formula & space group & system & method & remark & result & experiment \\
\hline
cubic Hf₃CeO₈ & Pm-3m, cubic & - & PBE & - & ε∞ (isotropic average) 5.957; zero-frequency electronic refractive index (directional average) 2.441; ne − no 0.000 & - \\
rhombohedral ordered Ta₀.₅Nb₀.₅C & R-3m, rhombohedral & - & PBEsol & - & average volume per atom 11.0 A^3/atom & - \\
trigonal Ga₆As₅N & P31m, trigonal & - & r2SCAN & doubtful: it includes the strain energy of another functional's geometry & GaN–GaAs mixing energy (P63mc endmembers as reference) 88.56 meV atom⁻¹ & - \\
TaGe2 & P6222 & (0001) surface, 9.1 Å film & PBE & - & average distance from each atom to its closest neighbor 2.615 Å; film thickness t from the outermost nuclear positions 7.222 Å; shortest interatomic distance 2.572 Å & - \\
bcc Fe & Im-3m & (001) surface, 4.2 Å film & PBEsol & - & surface energy γ 2.95 J/m2 & Fe (Im-3m): mean surface energy = 2 J/m² \\
monoclinic lithium metaborate(010) slab & P2₁/c, monoclinic & 8.7 Å thick & r2SCAN & - & average distance from each atom to its closest neighbor 1.484 Å; film thickness t from the outermost nuclear positions 6.774 Å; shortest interatomic distance 1.313 Å & - \\
pyrite-type copper diselenide(001) slab & - & 9.1 Å thick & PBE & doubtful: it includes the strain energy of another functional's geometry & surface energy γ 0.10 J/m2 & - \\
chalcopyrite magnesium silicon nitride & - & Si_N⁰ center, supercell size: 32 atoms, reference: pure elements & MACE-MPA-0 (machine-learned potential) & - & defect formation enthalpy ΔHf 6.95 eV & - \\
PdNiSi2 & P21/m & - & PBEsol & - & shortest interatomic distance 2.269 Å & - \\
trigonal ordered Cd₀.₅Zn₀.₅O(11-20) slab & P3m1, trigonal & 6.9 Å thick & PET-MAD-S 1.6+D3(BJ) (machine-learned potential) & - & surface energy γ 1.01 J/m2 & - \\
trigonal TiZrHfN₃ & P3m1, trigonal & v_N⁰ center (next to 3 Ti and 3 Zr), 24-atom supercell & PBE & - & mean outward NN displacement Δr around the defect 0.067 Å; largest atomic shift in the host crystal 0.100 Å & - \\
HfZr2GeSi2N8 & Pm & - & PBEsol & doubtful: it includes the strain energy of another functional's geometry & HfGe₃Si₂N₈–HfZr₃Si₂N₈ mixing energy (Pm endmembers as reference) 10.48 meV atom⁻¹ & - \\
orthorhombic CrVAs₂(010) slab & Pmc2₁, orthorhombic & 18.5 Å thick & WC & doubtful: it includes the strain energy of another functional's geometry & surface energy γ 2.30 J/m2 & - \\
Na2Te & Fm-3m & (110) surface, 12.9 Å film & HSE06@PBE & - & E_vac − E_CBM 2.48 eV & - \\
orthorhombic Pt₃Cu₂Ca & Cmmm, orthorhombic & - & WC & - & D(E) averaged from about 0.4 eV below to about 0.4 eV above EF 0.623 states/eV per atom & - \\
molybdenum(110) slab & - & 4.5 Å thick & PBE & - & average distance from each atom to its closest neighbor 2.556 Å; film thickness t from the outermost nuclear positions 2.010 Å; shortest interatomic distance 2.556 Å & - \\